{"formula": "orthorhombic Au3Pd13", "sg": "Amm2", "case": "Ni-for-Pd substitution (Ni_{Pd}) (site 1 of 7), 1 of 26 replaced", "xc": "HISS", "mean density of states in a window of roughly ±0.4 eV centred on E_F [states/eV per atom]": 0.338, "highest spin magnetic moment among all atomic sites [μB]": 1.581}
{"formula": "hexagonal BiNaSr", "sg": "P-62m", "xc": "HSE06", "volume per atom [A^3/atom]": 34}
{"formula": "rhombohedral Al3In4P7", "sg": "R3m", "case": "O-for-P substitution (O_{P}) (site 4 of 7), 1 of 21 replaced", "xc": "LDA", "remark": "doubtful: the moment doesn't fit the electron count, so bands are partly filled on this k-mesh", "net magnetic moment of the simulation cell (spin only) [μB]": 0.740, "highest spin magnetic moment among all atomic sites [μB]": 0.116}
{"formula": "Mg5CdS6", "sg": "C2/m", "case": "(010) surface, 5.5 Å film", "xc": "WC", "VBM depth below vacuum [eV]": 4.1}